Q: What does transition-state theory on optB88-vdW//r2SCAN+rVV10 give for the reaction Hf(NMe2)4 → HfC8H24N4(H)* (in which the surface's O-H bond parts, with what it took from the surface in brackets; Hf(NMe2)4 = tetrakis(dimethylamido)hafnium) at a full inhibitor layer of benzenethiol (bound by PhSH + OH* → C6H5S* + H2O; 4.2 per nm²) on amorphous HfO2 with 6.7 OH per 100 Å² of surface (at a gas pressure of 10 Pa, in a 1.19 nm² simulation cell) (remark: not checked against measurements; a product has no bond to the surface, and might desorb; an unconfirmed saddle; one patch of a glass that a learned potential made; other bonds change too; the product can fall back, so it assumes a further step that takes 1 s; with estimated vibrations)?
A: The log10 of the site-normalized net reaction rate in s⁻¹ at 150 °C, with competing channels neglected is -23.9, the log10 of the site-normalized net reaction rate in s⁻¹ at 250 °C, with competing channels neglected is -20.4 and the log10 of the site-normalized net reaction rate in s⁻¹ at 350 °C, with competing channels neglected is -18.9.

Q: What does transition-state theory on r2SCAN+rVV10 give for the reaction OH* + PhCOOH → C7H5O2* + H2O (PhCOOH = benzoic acid) on amorphous Al2O3 with 7.2 OH per 100 Å² of surface (at a gas pressure of 10 Pa, in a 1.11 nm² simulation cell) (remark: this method missed its lab check on sticking probabilities; a lower path may exist; an unconfirmed saddle; includes a surface proton's move; one patch of a glass that a learned potential made; other bonds change too; the slab has a lower form; with estimated vibrations)?
A: The log10 of the site-normalized net reaction rate in s⁻¹ at 150 °C, with competing channels neglected is 4.4, the log10 of the site-normalized net reaction rate in s⁻¹ at 250 °C, with competing channels neglected is 4.3, the log10 of the site-normalized net reaction rate in s⁻¹ at 350 °C, with competing channels neglected is 4.3 and the log10 of the site-normalized net reaction rate in s⁻¹ at 450 °C, with competing channels neglected is 4.2.

Q: What does transition-state theory on optB88-vdW//r2SCAN+rVV10 give for the reaction Ru(dmpd)* + H2 → RuH(dmpd)* + H* (with that H on an atom that held the fragment) on amorphous SiO2 with 4.1 OH per nm², carrying the product of O-H* + Ru(dmpd)2 → O-Ru(dmpd)* + Hdmpd (1.45 nm² cell, gas at 10 Pa) (remark: not checked against measurements; one patch of a glass that a learned potential made; the precursor's own reaction is doubtful; the product can fall back, so it assumes a further step that takes 1 s; the slab has a lower form)?
A: The log10 of the site-normalized net reaction rate in s⁻¹ at 150 °C, with competing channels neglected is -14.2, the log10 of the site-normalized net reaction rate in s⁻¹ at 250 °C, with competing channels neglected is -13.5, the log10 of the site-normalized net reaction rate in s⁻¹ at 350 °C, with competing channels neglected is -13.0 and the log10 of the site-normalized net reaction rate in s⁻¹ at 450 °C, with competing channels neglected is -12.7.

Q: What does transition-state theory on rev-vdW-DF2//r2SCAN+rVV10 give for the reaction [C2F3O2]* + Ru(EtCp)2 → EtCp* + [C2F3O2]Ru(EtCp) (Ru(EtCp)2 = bis(ethylcyclopentadienyl)ruthenium) at a full inhibitor layer of CF3COOH (bound by CF3COOH + NH2* → C2O2F3* + NH3; 3.4 per nm²), less one molecule per cell, on a-Si3N4 with an areal density of 4.3 per nm² for NH2 and 4.3 per nm² for NH (at a gas pressure of 10 Pa, in a 1.16 nm² simulation cell) (remark: not checked against measurements; from a constrained structure, not a true saddle; its edge-sharing tetrahedra may be unusually reactive; one patch of a glass that a learned potential made; the final products' energy is unknown; the slab has a lower form; with estimated vibrations)?
A: The log10 of the site-normalized net reaction rate in s⁻¹ at 150 °C, with competing channels neglected is -51.6, the log10 of the site-normalized net reaction rate in s⁻¹ at 250 °C, with competing channels neglected is -42.0 and the log10 of the site-normalized net reaction rate in s⁻¹ at 350 °C, with competing channels neglected is -35.5.

Q: What does transition-state theory on r2SCAN+rVV10 give for the reaction AlMe3 → C3H8Al* + H* (by C-H scission; AlMe3 = trimethylaluminium) on bare Ru(0001) slab (at a gas pressure of 10 Pa, in a 1.01 nm² simulation cell) (remark: this method missed its lab check on sticking probabilities; a lower path may exist; other bonds change too; with estimated vibrations)?
A: The log10 of the site-normalized net reaction rate in s⁻¹ at 150 °C, with competing channels neglected is 4.5, the log10 of the site-normalized net reaction rate in s⁻¹ at 250 °C, with competing channels neglected is 4.4, the log10 of the site-normalized net reaction rate in s⁻¹ at 350 °C, with competing channels neglected is 4.4 and the log10 of the site-normalized net reaction rate in s⁻¹ at 450 °C, with competing channels neglected is 4.4.

Q: What does transition-state theory on r2SCAN+rVV10 give for the reaction Hf(NMe2)4 → C8H23HfN4* + H* (by C-H scission; Hf(NMe2)4 = tetrakis(dimethylamido)hafnium) at a full inhibitor layer of benzotriazole (bound by benzotriazole → C6H5N3*; 2.0 per nm²) on bare W(110) slab (at a gas pressure of 10 Pa, in a 1.48 nm² simulation cell) (remark: not checked against measurements; assumes that the H is carried off; with estimated vibrations)?
A: The log10 of the site-normalized net reaction rate in s⁻¹ at 150 °C, with competing channels neglected is -2.1, the log10 of the site-normalized net reaction rate in s⁻¹ at 250 °C, with competing channels neglected is -3.0 and the log10 of the site-normalized net reaction rate in s⁻¹ at 350 °C, with competing channels neglected is -3.6.